Simulation summary

## clean Si0.5Ge0.5(100)-p(2×2) with buckled dimers, surface Ge atom (bonded to Si and 2 Ge, and to Mo of the adsorbate; 0.5 Å below the adsorbate-free surface's top heavy atom) beside reacted Mo(CO)6 (split into C5MoO5 (on Ge and Si) and CO (on Si)), coverage = 0.82/nm2
r2SCAN+rVV10 results
remark: one random arrangement of the alloy; other products may be lower
bond length Ge-Si: 2.34 Å
shortest bond length Ge-Ge: 2.44 Å
longest bond length Ge-Ge: 2.45 Å
bond length Ge-Mo (to the adsorbate): 2.75 Å